At the r2SCAN level, Ce3Ni2B2N3 [I4/mmm, tetragonal] shows a site magnetic moment (max.) of 0.51 μ_B, a saturation magnetic polarisation Js of 0.17 T, a magnitude of the spin polarisation of the Fermi-level density of states of 11 % and an energy of the lowest non-ferromagnetic order relative to the ferromagnetic state of 4 meV per magnetic atom.
According to r2SCAN, EuSF [P4/nmm] (remark: the magnetic order is undecided) has a site magnetic moment (max.) of 6.28 μ_B, a saturation magnetic polarisation Js of 1.32 T, a magnitude of the spin polarisation of the Fermi-level density of states of 98 % and an energy of the lowest non-ferromagnetic order relative to the ferromagnetic state of 4 meV per magnetic atom.
According to r2SCAN, TiMnAs [P-62m, hexagonal] (remark: the magnetic order is undecided) has a site magnetic moment (max.) of 3.03 μ_B, a saturation magnetic polarisation Js of 0.20 T, a magnitude of the spin polarisation of the Fermi-level density of states of 7 % and an energy of the lowest non-ferromagnetic order relative to the ferromagnetic state of -32 meV per magnetic atom.
At the PBE level, CsNi2S4 [R-3m] shows a site magnetic moment (max.) of 0.32 μ_B, a saturation magnetic polarisation Js of 0.00 T, a magnitude of the spin polarisation of the Fermi-level density of states of 0.0 % and an energy of the lowest non-ferromagnetic order relative to the ferromagnetic state of 0.0 meV per magnetic atom.
According to r2SCAN+U, CrVO5 [P4/n] has a site magnetic moment (max.) of 0.78 μ_B, a saturation magnetic polarisation Js of 0.00 T and an energy of the lowest non-ferromagnetic order relative to the ferromagnetic state of -8 meV per magnetic atom.
According to r2SCAN+U, FeGaO2Cl2 [P2_1, monoclinic] has a site magnetic moment (max.) of 3.76 μ_B, a saturation magnetic polarisation Js of 0.00 T and an energy of the lowest non-ferromagnetic order relative to the ferromagnetic state of -92 meV per magnetic atom.
According to r2SCAN, orthorhombic lanthanum cuprate has a site magnetic moment (max.) of 0.50 μ_B, a saturation magnetic polarisation Js of 0.00 T and an energy of the lowest non-ferromagnetic order relative to the ferromagnetic state of -99 meV per magnetic atom. Experiment gives La2CuO4 (Cmce) an ordered moment of 0.5 μB (for Cu, approximate).
According to r2SCAN+U+rVV10, HgFe12O13Cl12 [Pm, monoclinic] has a site magnetic moment (max.) of 3.91 μ_B, a saturation magnetic polarisation Js of 0.00 T and an energy of the lowest non-ferromagnetic order relative to the ferromagnetic state of -109 meV per magnetic atom.
According to r2SCAN+rVV10, Cr2BrCl2F [Pm, monoclinic] has a site magnetic moment (max.) of 3.40 μ_B, a saturation magnetic polarisation Js of 0.00 T and an energy of the lowest non-ferromagnetic order relative to the ferromagnetic state of -22 meV per magnetic atom.
At the r2SCAN level, YHf4Bi [Cmcm, orthorhombic] (remark: the magnetic order is undecided) shows a site magnetic moment (max.) of 0.10 μ_B, a saturation magnetic polarisation Js of 0.04 T, a magnitude of the spin polarisation of the Fermi-level density of states of 19 % and an energy of the lowest non-ferromagnetic order relative to the ferromagnetic state of 2 meV per magnetic atom.
According to r2SCAN, rutile VO2 [P42/mnm] has a site magnetic moment (max.) of 0.89 μ_B, a saturation magnetic polarisation Js of 0.40 T and an energy of the lowest non-ferromagnetic order relative to the ferromagnetic state of 20 meV per magnetic atom.
According to r2SCAN, Au2MnAl [Fm-3m, cubic] has a site magnetic moment (max.) of 4.10 μ_B, a saturation magnetic polarisation Js of 0.75 T, a magnitude of the spin polarisation of the Fermi-level density of states of 31 % and an energy of the lowest non-ferromagnetic order relative to the ferromagnetic state of 5 meV per magnetic atom. In experiments on it, the saturation magnetisation is 0.406 T (0 K).
At the r2SCAN+rVV10 level, CeB2C [R-3m, rhombohedral] shows a site magnetic moment (max.) of 0.57 μ_B, a saturation magnetic polarisation Js of 0.00 T, a magnitude of the spin polarisation of the Fermi-level density of states of 0.0 % and an energy of the lowest non-ferromagnetic order relative to the ferromagnetic state of -10 meV per magnetic atom.
According to r2SCAN, PrTiGe [P4/nmm, tetragonal] (remark: 4f moments left out) has a site magnetic moment (max.) of 0.76 μ_B and a magnitude of the spin polarisation of the Fermi-level density of states of 10 %.
At the r2SCAN level, ErCr4Ga4Al4 [I4/mmm] (remark: 4f moments left out) shows a site magnetic moment (max.) of 2.83 μ_B, a saturation magnetic polarisation Js of 0.00 T, a magnitude of the spin polarisation of the Fermi-level density of states of 0.0 % and an energy of the lowest non-ferromagnetic order relative to the ferromagnetic state of -386 meV per magnetic atom.
According to r2SCAN, UCu2Sn2 [P4/nmm, tetragonal] has a site magnetic moment (max.) of 2.74 μ_B, a saturation magnetic polarisation Js of 0.00 T, a magnitude of the spin polarisation of the Fermi-level density of states of 0.0 % and an energy of the lowest non-ferromagnetic order relative to the ferromagnetic state of -5 meV per magnetic atom.